First-principles data

* Cr₂PBr₂I (space group Pmm2): rev-vdW-DF2 density of states within about 0.2 eV of the Fermi level 0.317 states/eV per atom, spin polarisation near the Fermi level 99.93 %, largest spin moment on one atom 3.211 μB
* MnFePdNi₅ (space group P4/mmm): PBEsol (remark: doubtful) density of states within about 0.2 eV of the Fermi level 2.036 states/eV per atom, spin polarisation near the Fermi level -14.88 %
* Sn3Si3C4Ge2 (space group Cm): PBEsol density of states within about 0.4 eV of the Fermi level 0.135 states/eV per atom
* SiO₂ (space group P1), -2% biaxial strain in the (001) plane: PBEsol energy relative to the unstrained cell 3.905 meV/atom, mean in-plane stress, positive in tension -1.527 GPa
* HfTiTaN₃ (space group P3m1): WC density of states within about 0.2 eV of the Fermi level 0.366 states/eV per atom
* rock-salt PbSe (space group Fm-3m): GW (G0W0@PBE) calculated band gap 0.6 eV [observed: band gap = 0.27 eV (halite)]
* MgGePb2N4 (space group C2): PET-OMat-S (machine-learned potential) volume 16 Å³ per atom
* W₉Zr (space group P6̄m2): AM05 formation energy 0.5 eV per atom
* BaCaTi2O6 (space group P4/mmm), on the lattice of BaSrTi2O6: PBEsol (remark: doubtful) hole mass (harmonic mean over directions) 1.152 m_e
* TlBe2BO3F2 (space group R32): PBEsol calculated band gap 4.4 eV
* Nb₃C₂ (space group P6₃/mmc): optB88-vdW density of states within about 0.2 eV of the Fermi level 0.679 states/eV per atom
* BAlAsBi (space group P3m1): LDA (remark: without LO-TO splitting) highest zone-center phonon frequency 716 cm⁻¹